{"formula": "non-crystalline In–Ga–Zn oxide with [In]:[Ga]:[Zn] = 1:1:2", "case": "In atom (neighbours O at 2.06, 2.15, 2.19, 2.23, 2.25 and 2.34 Å; nearest metal Zn at 3.01 Å; 4.73 Å from the defect) at an O vacancy (charge +1; the missing O was bonded to 2 In and 2 Zn; nearest metals In at 2.0 Å, Zn at 2.0 Å, In at 2.5 Å, Zn at 2.6 Å and Zn at 3.5 Å)", "xc": "LAK on r2SCAN geometries", "remark": "not checked against measurements; a learned potential made the glass; the isotropic part lacks core polarization; this form is never the stable one in HSE06", "isotropic ¹¹⁵In hyperfine coupling [MHz]": 43.5, "principal ¹¹⁵In hyperfine value (smallest in size) [MHz]": 42.9, "principal ¹¹⁵In hyperfine value (middle in size) [MHz]": 43.3, "principal ¹¹⁵In hyperfine value (largest in size) [MHz]": 44.4}
{"formula": "non-crystalline In–Ga–Zn oxide with [In]:[Ga]:[Zn] = 2:1:3", "case": "In atom (neighbours O at 2.11, 2.13, 2.16 and 2.18 Å; nearest metal Zn at 3.03 Å; 5.76 Å from the defect) at an O vacancy (charge +1; the missing O was bonded to 2 In, 1 Ga and 1 Zn; nearest metals In at 2.4 Å, In at 2.4 Å, Zn at 2.5 Å, Ga at 2.7 Å and Ga at 3.2 Å)", "xc": "HSE06 on r2SCAN geometries", "remark": "not checked against measurements; a learned potential made the glass; it may ionize in a larger cell; this method's Ga and In couplings were 30 to 70% too small in two measured radicals; the isotropic part lacks core polarization; this form is never the stable one in HSE06", "isotropic ¹¹⁵In hyperfine coupling [MHz]": 1837, "principal ¹¹⁵In hyperfine value (smallest in size) [MHz]": 1780, "principal ¹¹⁵In hyperfine value (middle in size) [MHz]": 1783, "principal ¹¹⁵In hyperfine value (largest in size) [MHz]": 1948}
{"formula": "amorphous In-Ga oxide (In:Ga = 1:2)", "case": "In atom (neighbours O at 2.07, 2.14, 2.18, 2.20, 2.32 and 2.52 Å; nearest metal Ga at 3.00 Å; 4.19 Å from the defect) at an O vacancy (charge +1; the missing O was bonded to 1 In and 3 Ga; nearest metals In at 2.0 Å, Ga at 2.1 Å, Ga at 2.2 Å, Ga at 2.4 Å and Ga at 3.1 Å)", "xc": "LAK on r2SCAN geometries", "remark": "not checked against measurements; a learned potential made the glass; the isotropic part lacks core polarization; this form is never the stable one in HSE06", "isotropic ¹¹⁵In hyperfine coupling [MHz]": 91.0, "principal ¹¹⁵In hyperfine value (smallest in size) [MHz]": 88.0, "principal ¹¹⁵In hyperfine value (middle in size) [MHz]": 88.0, "principal ¹¹⁵In hyperfine value (largest in size) [MHz]": 96.0}
{"formula": "a-InGaO (In:Ga = 1:1)", "case": "In atom (neighbours O at 2.14, 2.15, 2.16, 2.18, 2.18 and 2.23 Å; nearest metal Ga at 3.04 Å; 4.71 Å from the defect) at an O vacancy (charge +1; the missing O was bonded to 2 In and 1 Ga; nearest metals Ga at 1.7 Å, In at 1.9 Å, In at 2.7 Å, Ga at 3.1 Å and Ga at 3.3 Å)", "xc": "LAK on r2SCAN geometries", "remark": "not checked against measurements; a learned potential made the glass; the isotropic part lacks core polarization; this form is never the stable one in HSE06", "isotropic ¹¹⁵In hyperfine coupling [MHz]": 50.6, "principal ¹¹⁵In hyperfine value (smallest in size) [MHz]": 47.5, "principal ¹¹⁵In hyperfine value (middle in size) [MHz]": 47.6, "principal ¹¹⁵In hyperfine value (largest in size) [MHz]": 56.6}
{"formula": "reduced-density amorphous InGaZnO4 (ρ = 5.24 g cm⁻³)", "case": "In atom (neighbours O at 2.00, 2.04, 2.13 and 2.15 Å; nearest metal Ga at 3.07 Å; 5.13 Å from the defect) at an O vacancy (charge +1; the missing O was bonded to 1 In and 2 Zn; nearest metals Zn at 2.1 Å, Zn at 2.2 Å, In at 2.2 Å, Zn at 3.5 Å and In at 5.0 Å)", "xc": "r²SCAN", "remark": "not checked against measurements; a learned potential made the glass; this method's Ga and In couplings were 30 to 70% too small in two measured radicals; the isotropic part lacks core polarization; this form is never the stable one in HSE06", "isotropic ¹¹⁵In hyperfine coupling [MHz]": 131, "principal ¹¹⁵In hyperfine value (smallest in size) [MHz]": 130, "principal ¹¹⁵In hyperfine value (middle in size) [MHz]": 131, "principal ¹¹⁵In hyperfine value (largest in size) [MHz]": 132}
{"formula": "non-crystalline In–Ga–Zn oxide with [In]:[Ga]:[Zn] = 1:2:1", "case": "In atom (neighbours O at 2.06, 2.11, 2.21, 2.22, 2.26 and 2.42 Å; nearest metal Ga at 3.09 Å; 4.48 Å from the defect) at an O vacancy (charge +1; the missing O was bonded to 1 In and 2 Ga; nearest metals Ga at 1.7 Å, In at 1.8 Å, Ga at 2.8 Å, Zn at 3.3 Å and Ga at 3.4 Å)", "xc": "LAK on r2SCAN geometries", "remark": "not checked against measurements; a learned potential made the glass; the isotropic part lacks core polarization; this form is never the stable one in HSE06", "isotropic ¹¹⁵In hyperfine coupling [MHz]": 27.5, "principal ¹¹⁵In hyperfine value (smallest in size) [MHz]": 26.7, "principal ¹¹⁵In hyperfine value (middle in size) [MHz]": 27.1, "principal ¹¹⁵In hyperfine value (largest in size) [MHz]": 28.5}
{"formula": "non-crystalline In–Ga–Zn oxide with [In]:[Ga]:[Zn] = 4:2:3", "case": "In atom (neighbours O at 2.11, 2.14, 2.30, 2.35, 2.39 and 2.56 Å; nearest metal Ga at 3.03 Å; 2.07 Å from the defect) at an O vacancy (charge +1; the missing O was bonded to 2 In and 1 Ga; nearest metals Ga at 1.7 Å, In at 2.0 Å, In at 2.1 Å, In at 3.1 Å and Ga at 3.2 Å)", "xc": "LAK on r2SCAN geometries", "remark": "not checked against measurements; a learned potential made the glass; the isotropic part lacks core polarization; this form is never the stable one in HSE06", "isotropic ¹¹⁵In hyperfine coupling [MHz]": 903, "principal ¹¹⁵In hyperfine value (smallest in size) [MHz]": 857, "principal ¹¹⁵In hyperfine value (middle in size) [MHz]": 859, "principal ¹¹⁵In hyperfine value (largest in size) [MHz]": 992}
{"formula": "non-crystalline In–Ga–Zn oxide with [In]:[Ga]:[Zn] = 5:1:6", "case": "In atom (neighbours O at 2.09, 2.15, 2.15, 2.16 and 2.24 Å; nearest metal Zn at 2.99 Å; 5.34 Å from the defect) at an O vacancy (charge +1; the missing O was bonded to 3 In and 1 Zn; nearest metals Zn at 1.8 Å, In at 2.3 Å, In at 2.5 Å, In at 2.8 Å and In at 2.9 Å)", "xc": "HSE06 on r2SCAN geometries", "remark": "not checked against measurements; a learned potential made the glass; it may ionize in a larger cell; this method's Ga and In couplings were 30 to 70% too small in two measured radicals; the isotropic part lacks core polarization; this form is never the stable one in HSE06", "isotropic ¹¹⁵In hyperfine coupling [MHz]": 101, "principal ¹¹⁵In hyperfine value (smallest in size) [MHz]": 97.0, "principal ¹¹⁵In hyperfine value (middle in size) [MHz]": 98.0, "principal ¹¹⁵In hyperfine value (largest in size) [MHz]": 107}
{"formula": "non-crystalline In–Ga–Zn oxide with [In]:[Ga]:[Zn] = 3:1:1", "case": "In atom (neighbours O at 2.12, 2.12, 2.13, 2.19 and 2.27 Å; nearest metal In at 3.10 Å; 4.94 Å from the defect) at an O vacancy (charge +1; the missing O was bonded to 2 In, 1 Ga and 1 Zn; nearest metals Ga at 1.9 Å, In at 2.4 Å, In at 2.5 Å, Zn at 2.5 Å and In at 3.6 Å)", "xc": "LAK on r2SCAN geometries", "remark": "not checked against measurements; a learned potential made the glass; it may ionize in a larger cell; the isotropic part lacks core polarization; this form is never the stable one in HSE06", "isotropic ¹¹⁵In hyperfine coupling [MHz]": 234, "principal ¹¹⁵In hyperfine value (smallest in size) [MHz]": 231, "principal ¹¹⁵In hyperfine value (middle in size) [MHz]": 231, "principal ¹¹⁵In hyperfine value (largest in size) [MHz]": 239}
{"formula": "a-InZnO (In:Zn = 1:3)", "case": "In atom (neighbours O at 2.10, 2.16, 2.20, 2.21, 2.35 and 2.52 Å; nearest metal Zn at 3.12 Å; 4.36 Å from the defect) at an O vacancy (charge +1; the missing O was bonded to 1 In and 3 Zn; nearest metals Zn at 1.9 Å, Zn at 2.0 Å, Zn at 2.4 Å, In at 2.6 Å and Zn at 3.1 Å)", "xc": "LAK on r2SCAN geometries", "remark": "not checked against measurements; a learned potential made the glass; it may ionize in a larger cell; the isotropic part lacks core polarization; this form is never the stable one in HSE06", "isotropic ¹¹⁵In hyperfine coupling [MHz]": 72.0, "principal ¹¹⁵In hyperfine value (smallest in size) [MHz]": 72.0, "principal ¹¹⁵In hyperfine value (middle in size) [MHz]": 72.0, "principal ¹¹⁵In hyperfine value (largest in size) [MHz]": 73.0}
{"formula": "a-InZnO (In:Zn = 1:1)", "case": "In atom (neighbours O at 2.09, 2.17, 2.21 and 2.26 Å; nearest metal Zn at 3.01 Å; 2.01 Å from the defect) with the most spin in its sphere at an O vacancy (charge +1; the missing O was bonded to 2 In and 1 Zn; nearest metals In at 2.0 Å, Zn at 2.1 Å, In at 2.2 Å, In at 3.1 Å and In at 3.3 Å)", "xc": "LAK on r2SCAN geometries", "remark": "not checked against measurements; a learned potential made the glass; it may ionize in a larger cell; the isotropic part lacks core polarization; this form is never the stable one in HSE06", "isotropic ¹¹⁵In hyperfine coupling [MHz]": 3341, "principal ¹¹⁵In hyperfine value (smallest in size) [MHz]": 3248, "principal ¹¹⁵In hyperfine value (middle in size) [MHz]": 3252, "principal ¹¹⁵In hyperfine value (largest in size) [MHz]": 3522}
{"formula": "non-crystalline In–Ga–Zn oxide with [In]:[Ga]:[Zn] = 2:3:1", "case": "In atom (neighbours O at 2.06, 2.08, 2.18, 2.20 and 2.37 Å; nearest metal Zn at 3.25 Å; 4.43 Å from the defect) at an O vacancy (charge +1; the missing O was bonded to 2 In and 2 Ga; nearest metals Ga at 1.8 Å, Ga at 2.1 Å, In at 2.2 Å, In at 2.5 Å and Zn at 3.3 Å)", "xc": "r²SCAN", "remark": "not checked against measurements; a learned potential made the glass; this method's Ga and In couplings were 30 to 70% too small in two measured radicals; the isotropic part lacks core polarization; this form is never the stable one in HSE06", "isotropic ¹¹⁵In hyperfine coupling [MHz]": 133, "principal ¹¹⁵In hyperfine value (smallest in size) [MHz]": 129, "principal ¹¹⁵In hyperfine value (middle in size) [MHz]": 130, "principal ¹¹⁵In hyperfine value (largest in size) [MHz]": 141}
{"formula": "amorphous-phase In2O3", "case": "In atom (neighbours O at 2.07, 2.09, 2.17, 2.18 and 2.30 Å; nearest metal In at 3.14 Å; 5.12 Å from the defect) at an O vacancy holding one H (charge 0; as H on metal; the missing O was bonded to 3 In; nearest metals In at 1.6 Å, In at 2.1 Å, In at 2.4 Å, In at 3.1 Å and In at 3.8 Å)", "xc": "HSE06 on r2SCAN geometries", "remark": "not checked against measurements; a learned potential made the glass; this method's Ga and In couplings were 30 to 70% too small in two measured radicals; the isotropic part lacks core polarization; this form is never the stable one in HSE06", "isotropic ¹¹⁵In hyperfine coupling [MHz]": 110, "principal ¹¹⁵In hyperfine value (smallest in size) [MHz]": 107, "principal ¹¹⁵In hyperfine value (middle in size) [MHz]": 107, "principal ¹¹⁵In hyperfine value (largest in size) [MHz]": 116}
{"formula": "non-crystalline In–Ga–Zn oxide with [In]:[Ga]:[Zn] = 3:2:1", "case": "In atom (neighbours O at 2.11, 2.14, 2.15, 2.16 and 2.18 Å; nearest metal Zn at 3.08 Å; 2.1 Å from the defect) at an O vacancy (charge +1; the missing O was bonded to 2 In and 1 Ga; nearest metals In at 1.8 Å, In at 2.1 Å, Ga at 2.3 Å, In at 3.0 Å and Ga at 3.4 Å)", "xc": "r²SCAN", "remark": "not checked against measurements; a learned potential made the glass; it may ionize in a larger cell; this method's Ga and In couplings were 30 to 70% too small in two measured radicals; the isotropic part lacks core polarization; this form is never the stable one in HSE06", "isotropic ¹¹⁵In hyperfine coupling [MHz]": 247, "principal ¹¹⁵In hyperfine value (smallest in size) [MHz]": 231, "principal ¹¹⁵In hyperfine value (middle in size) [MHz]": 234, "principal ¹¹⁵In hyperfine value (largest in size) [MHz]": 275}
{"formula": "non-crystalline In–Ga–Zn oxide with [In]:[Ga]:[Zn] = 3:1:2", "case": "In atom (neighbours O at 2.14, 2.15, 2.23, 2.27, 2.28 and 2.29 Å; nearest metal In at 3.16 Å; 4.65 Å from the defect) at interstitial H (charge 0; as H on metal; nearest metals In at 2.4 Å, Zn at 2.7 Å, Zn at 2.8 Å, Zn at 3.0 Å and In at 3.1 Å)", "xc": "LAK on r2SCAN geometries", "remark": "a learned potential made the glass; the structure isn't a minimum in HSE06; the isotropic part lacks core polarization; this form is never the stable one in HSE06", "isotropic ¹¹⁵In hyperfine coupling [MHz]": 19.9, "principal ¹¹⁵In hyperfine value (smallest in size) [MHz]": 16.1, "principal ¹¹⁵In hyperfine value (middle in size) [MHz]": 16.2, "principal ¹¹⁵In hyperfine value (largest in size) [MHz]": 27.6}
{"formula": "a-InZnO (In:Zn = 1:2)", "case": "In atom (neighbours O at 2.10, 2.16, 2.19, 2.20 and 2.23 Å; nearest metal Zn at 2.95 Å; 2.63 Å from the defect) at an O vacancy holding one H (charge 0; as H on metal; the missing O was bonded to 1 In and 3 Zn; nearest metals In at 1.9 Å, Zn at 1.9 Å, In at 2.4 Å, In at 2.6 Å and Zn at 3.2 Å)", "xc": "LAK on r2SCAN geometries", "remark": "not checked against measurements; a learned potential made the glass; it may ionize in a larger cell; the isotropic part lacks core polarization; this form is never the stable one in HSE06", "isotropic ¹¹⁵In hyperfine coupling [MHz]": 17.6, "principal ¹¹⁵In hyperfine value (smallest in size) [MHz]": 14.5, "principal ¹¹⁵In hyperfine value (middle in size) [MHz]": 15.3, "principal ¹¹⁵In hyperfine value (largest in size) [MHz]": 22.8}
{"formula": "non-crystalline In–Ga–Zn oxide with [In]:[Ga]:[Zn] = 4:1:1", "case": "In atom (neighbours O at 2.03, 2.07, 2.11 and 2.13 Å; nearest metal Ga at 3.25 Å; 2.49 Å from the defect) at an O vacancy (charge +1; the missing O was bonded to 4 In; nearest metals In at 2.2 Å, In at 2.3 Å, In at 2.5 Å, In at 2.7 Å and Ga at 3.3 Å)", "xc": "r²SCAN", "remark": "not checked against measurements; a learned potential made the glass; it may ionize in a larger cell; this method's Ga and In couplings were 30 to 70% too small in two measured radicals; the isotropic part lacks core polarization; this form is never the stable one in HSE06", "isotropic ¹¹⁵In hyperfine coupling [MHz]": 185, "principal ¹¹⁵In hyperfine value (smallest in size) [MHz]": 183, "principal ¹¹⁵In hyperfine value (middle in size) [MHz]": 183, "principal ¹¹⁵In hyperfine value (largest in size) [MHz]": 189}
{"formula": "non-crystalline In–Ga–Zn oxide with [In]:[Ga]:[Zn] = 2:1:2", "case": "In atom (neighbours O at 2.01, 2.07, 2.08 and 2.09 Å; nearest metal Zn at 3.07 Å; 2.09 Å from the defect) at an O vacancy (charge +1; the missing O was bonded to 2 In and 1 Zn; nearest metals In at 2.0 Å, In at 2.1 Å, Zn at 2.3 Å, Zn at 2.9 Å and Ga at 3.6 Å)", "xc": "r²SCAN", "remark": "not checked against measurements; a learned potential made the glass; it may ionize in a larger cell; this method's Ga and In couplings were 30 to 70% too small in two measured radicals; the isotropic part lacks core polarization; this form is never the stable one in HSE06", "isotropic ¹¹⁵In hyperfine coupling [MHz]": 702, "principal ¹¹⁵In hyperfine value (smallest in size) [MHz]": 674, "principal ¹¹⁵In hyperfine value (middle in size) [MHz]": 678, "principal ¹¹⁵In hyperfine value (largest in size) [MHz]": 754}
{"formula": "a-InZnO (In:Zn = 5:1)", "case": "In atom (neighbours O at 2.01, 2.07 and 2.17 Å; nearest metal Zn at 3.36 Å; 1.79 Å from the defect) with the most spin in its sphere at an O vacancy (charge +1; the missing O was bonded to 3 In; nearest metals In at 1.8 Å, In at 2.0 Å, In at 2.2 Å, In at 3.6 Å and In at 3.6 Å)", "xc": "LAK on r2SCAN geometries", "remark": "not checked against measurements; a learned potential made the glass; the isotropic part lacks core polarization; this form is never the stable one in HSE06", "isotropic ¹¹⁵In hyperfine coupling [MHz]": 2628, "principal ¹¹⁵In hyperfine value (smallest in size) [MHz]": 2535, "principal ¹¹⁵In hyperfine value (middle in size) [MHz]": 2536, "principal ¹¹⁵In hyperfine value (largest in size) [MHz]": 2813}
{"formula": "amorphous In-Zn oxide (In:Zn = 1:5)", "case": "In atom (neighbours O at 2.07, 2.08, 2.10 and 2.26 Å; nearest metal Zn at 2.98 Å; 2.16 Å from the defect) at an O vacancy (charge +1; the missing O was bonded to 3 In; nearest metals In at 1.9 Å, In at 2.2 Å, In at 2.9 Å, Zn at 3.1 Å and Zn at 3.2 Å)", "xc": "LAK on r2SCAN geometries", "remark": "not checked against measurements; a learned potential made the glass; it may ionize in a larger cell; the isotropic part lacks core polarization; this form is never the stable one in HSE06", "isotropic ¹¹⁵In hyperfine coupling [MHz]": 999, "principal ¹¹⁵In hyperfine value (smallest in size) [MHz]": 947, "principal ¹¹⁵In hyperfine value (middle in size) [MHz]": 952, "principal ¹¹⁵In hyperfine value (largest in size) [MHz]": 1098}
{"formula": "a-InGaO (In:Ga = 2:1)", "case": "In atom (neighbours O at 2.00, 2.07, 2.12, 2.15, 2.34 and 2.45 Å; nearest metal In at 2.96 Å; 5.21 Å from the defect) at an O vacancy (charge +1; the missing O was bonded to 2 In and 1 Ga; nearest metals Ga at 1.8 Å, In at 2.2 Å, In at 2.6 Å, In at 3.2 Å and In at 3.4 Å)", "xc": "r²SCAN", "remark": "not checked against measurements; a learned potential made the glass; it may ionize in a larger cell; this method's Ga and In couplings were 30 to 70% too small in two measured radicals; the isotropic part lacks core polarization; this form is never the stable one in HSE06", "isotropic ¹¹⁵In hyperfine coupling [MHz]": 113, "principal ¹¹⁵In hyperfine value (smallest in size) [MHz]": 110, "principal ¹¹⁵In hyperfine value (middle in size) [MHz]": 111, "principal ¹¹⁵In hyperfine value (largest in size) [MHz]": 119}
{"formula": "non-crystalline In–Ga–Zn oxide with [In]:[Ga]:[Zn] = 1:3:6", "case": "In atom (neighbours O at 2.08, 2.14, 2.16, 2.18 and 2.19 Å; nearest metal Zn at 2.93 Å; 3.89 Å from the defect) at an O vacancy holding one H (charge 0; as H on metal; the missing O was bonded to 1 In and 2 Zn; nearest metals Zn at 1.8 Å, In at 2.2 Å, Zn at 2.5 Å, Zn at 2.8 Å and Zn at 3.0 Å)", "xc": "LAK on r2SCAN geometries", "remark": "not checked against measurements; a learned potential made the glass; it may ionize in a larger cell; the isotropic part lacks core polarization; this form is never the stable one in HSE06", "isotropic ¹¹⁵In hyperfine coupling [MHz]": 81.0, "principal ¹¹⁵In hyperfine value (smallest in size) [MHz]": 73.0, "principal ¹¹⁵In hyperfine value (middle in size) [MHz]": 74.0, "principal ¹¹⁵In hyperfine value (largest in size) [MHz]": 95.0}
{"formula": "a-InGaO (In:Ga = 1:5)", "case": "In atom (neighbours O at 2.08, 2.08, 2.09, 2.17 and 2.19 Å; nearest metal Ga at 3.23 Å; 5.86 Å from the defect) at an O vacancy holding one H (charge 0; as H on metal; the missing O was bonded to 1 In and 2 Ga; nearest metals Ga at 1.8 Å, In at 2.1 Å, Ga at 2.7 Å, Ga at 3.5 Å and Ga at 3.6 Å)", "xc": "HSE06 on r2SCAN geometries", "remark": "not checked against measurements; a learned potential made the glass; it may ionize in a larger cell; this method's Ga and In couplings were 30 to 70% too small in two measured radicals; the isotropic part lacks core polarization; this form is never the stable one in HSE06", "isotropic ¹¹⁵In hyperfine coupling [MHz]": 173, "principal ¹¹⁵In hyperfine value (smallest in size) [MHz]": 171, "principal ¹¹⁵In hyperfine value (middle in size) [MHz]": 171, "principal ¹¹⁵In hyperfine value (largest in size) [MHz]": 176}
{"formula": "non-crystalline In–Ga–Zn oxide with [In]:[Ga]:[Zn] = 10:1:1", "case": "In atom (neighbours O at 2.00, 2.10, 2.20, 2.22 and 2.30 Å; nearest metal In at 3.18 Å; 2.34 Å from the defect) at an O vacancy (charge +1; the missing O was bonded to 3 In and 1 Ga; nearest metals Ga at 1.9 Å, In at 2.3 Å, In at 2.5 Å, In at 2.8 Å and In at 3.5 Å)", "xc": "HSE06 on r2SCAN geometries", "remark": "not checked against measurements; a learned potential made the glass; this method's Ga and In couplings were 30 to 70% too small in two measured radicals; the isotropic part lacks core polarization; this form is never the stable one in HSE06", "isotropic ¹¹⁵In hyperfine coupling [MHz]": 182, "principal ¹¹⁵In hyperfine value (smallest in size) [MHz]": 158, "principal ¹¹⁵In hyperfine value (middle in size) [MHz]": 162, "principal ¹¹⁵In hyperfine value (largest in size) [MHz]": 227}
{"formula": "non-crystalline In–Ga–Zn oxide with [In]:[Ga]:[Zn] = 2:1:1", "case": "In atom (neighbours O at 1.99, 2.06, 2.10 and 2.24 Å; nearest metal Ga at 3.15 Å; 2.25 Å from the defect) at an O vacancy (charge +1; the missing O was bonded to 1 In, 1 Ga and 1 Zn; nearest metals Ga at 1.8 Å, In at 2.3 Å, Zn at 2.6 Å, Ga at 3.4 Å and Zn at 3.5 Å)", "xc": "r²SCAN", "remark": "not checked against measurements; a learned potential made the glass; it may ionize in a larger cell; this method's Ga and In couplings were 30 to 70% too small in two measured radicals; the isotropic part lacks core polarization; this form is never the stable one in HSE06", "isotropic ¹¹⁵In hyperfine coupling [MHz]": 480, "principal ¹¹⁵In hyperfine value (smallest in size) [MHz]": 455, "principal ¹¹⁵In hyperfine value (middle in size) [MHz]": 458, "principal ¹¹⁵In hyperfine value (largest in size) [MHz]": 526}
{"formula": "non-crystalline In–Ga–Zn oxide with [In]:[Ga]:[Zn] = 1:3:2", "case": "In atom (neighbours O at 2.06, 2.07, 2.07, 2.24 and 2.36 Å; nearest metal Ga at 3.05 Å; 3.46 Å from the defect) at an O vacancy (charge +1; the missing O was bonded to 1 In, 1 Ga and 1 Zn; nearest metals Ga at 1.7 Å, Zn at 2.0 Å, In at 2.5 Å, Ga at 3.1 Å and In at 3.5 Å)", "xc": "LAK on r2SCAN geometries", "remark": "not checked against measurements; a learned potential made the glass; the isotropic part lacks core polarization; this form is never the stable one in HSE06", "isotropic ¹¹⁵In hyperfine coupling [MHz]": -37.8, "principal ¹¹⁵In hyperfine value (smallest in size) [MHz]": -36.0, "principal ¹¹⁵In hyperfine value (middle in size) [MHz]": -38.5, "principal ¹¹⁵In hyperfine value (largest in size) [MHz]": -38.9}
{"formula": "non-crystalline In–Ga–Zn oxide with [In]:[Ga]:[Zn] = 1:4:1", "case": "In atom (neighbours O at 2.07, 2.08, 2.09, 2.10 and 2.29 Å; nearest metal Ga at 3.05 Å; 6.28 Å from the defect) at an O vacancy holding one H (charge 0; as H on metal; the missing O was bonded to 1 In, 1 Ga and 2 Zn; nearest metals Zn at 1.7 Å, Zn at 1.9 Å, Ga at 2.2 Å, In at 2.4 Å and Ga at 3.5 Å)", "xc": "HSE06 on r2SCAN geometries", "remark": "not checked against measurements; a learned potential made the glass; this method's Ga and In couplings were 30 to 70% too small in two measured radicals; the isotropic part lacks core polarization; this form is never the stable one in HSE06", "isotropic ¹¹⁵In hyperfine coupling [MHz]": 90.0, "principal ¹¹⁵In hyperfine value (smallest in size) [MHz]": 87.0, "principal ¹¹⁵In hyperfine value (middle in size) [MHz]": 87.0, "principal ¹¹⁵In hyperfine value (largest in size) [MHz]": 96.0}